Simulation summary

1T-ZrSe2 (monolayer, free-standing), defect: Ti adatom; rev-vdW-DF2 (remark: such values missed their lab check); transition level above valence band (0/-1): 0.48 eV; transition level below conduction band (0/-1): -0.03 eV; transition level relative to the vacuum level (0/-1): -5.28 eV; transition level above valence band (-1/-2): 0.73 eV; transition level below conduction band (-1/-2): -0.27 eV; transition level relative to the vacuum level (-1/-2): -5.03 eV
gaseous IrCp(CO)(py), name: carbonyl(cyclopentadienyl)(pyridine)iridium; ωB97M-V//ωB97X-D3(BJ); C 2p share of the extra electron's orbital in the relaxed anion: 69 %; N 2p share of the extra electron's orbital in the relaxed anion: 26 %; root-mean-square radius of the extra electron's orbital in the relaxed anion: 2.1 Å